Calculated properties

## anti-CdCl2-type Cs2O, under biaxial strain of -2.25% in the (0001) plane
revPBE+D3(BJ) results
harmonic mean of the directional hole effective masses: 2.268 mₑ
E(ε) − E(0): 3.588 meV/atom
mean biaxial stress (tension positive): -0.797 GPa

## Li3Al3N2F6 (P-4m2), at 8 GPa
DFT-PBE results
calculated band gap: 4.43 eV

## SnGe3Si8 (P3m1), +1% uniaxial strain along [0001]
DFT-PBE results
mean atomic volume: 22.5 Å³ per atom

## ordered As2Se0.5S0.5 (Pc)
r2SCAN+D3(BJ) results
unit-cell parameter a: 6.389 Å
unit cell dimension b: 10.75 Å
unit-cell edge length c: 3.892 Å
density ρ: 5.153 g/cc
average nearest-neighbor distance ⟨d_NN⟩: 2.351 Å
lattice angle β of the conventional cell: 98.17 degrees